Computed values

tetragonal TiNbCu (I4mm) was studied in r2SCAN+rVV10, where its D_calc equals 7.34 g/cm^3, its energy relative to competing phases equals 87 meV atom⁻¹, its cohesion energy equals 5.28 eV per atom and its DOS at EF equals 0.85 per eV per atom. NaCl-type HgSe was studied in r2SCAN+rVV10, where its formation enthalpy equals -0.14 eV per atom. Experimentally, HgSe (sphalerite, F-43m) has a formation enthalpy of -58.6 kJ/mol.